Computed values

When KAuSe2 (space group P4/mbm) is calculated with HSEsol, the computed band gap is 1.65 eV.
We ran HSE06 on Hg2Ba8O7I2 (space group C222, orthorhombic) and found that its computed band gap is 1.82 eV.
We ran r2SCAN on LiPt2Be (space group Fm-3m) and found that its computed band gap is 0.00 eV.
When Sr3CaMg2As4 (space group Cm) is calculated with r2SCAN+rVV10, the computed band gap is 1.51 eV.
When PdK2Te2 (space group Immm, orthorhombic) is calculated with HSE06, the computed band gap is 0.94 eV.
We ran r2SCAN on AlCaB3O7 (space group Cmme, orthorhombic) and found that its computed band gap is 5.94 eV.
When K3ScV2O8 (space group P-3m1) is calculated with HSE06, the computed band gap is 4.71 eV.
When ZnBe2MoN4 (space group Pc) is calculated with HSE06, the computed band gap is 3.18 eV.
We ran r2SCAN on Be2RbPS (space group I4mm, tetragonal) and found that its computed band gap is 2.38 eV.
We ran r2SCANh on CuPSe (space group Pnma, orthorhombic) and found that its computed band gap is 0.00 eV.
We ran PBE on FeRbCl3 (space group Amm2, orthorhombic) and found that its computed band gap is 0.15 eV.
When RuCa2H6 (space group Fm-3m, cubic) is calculated with HSE06, the computed band gap is 3.91 eV.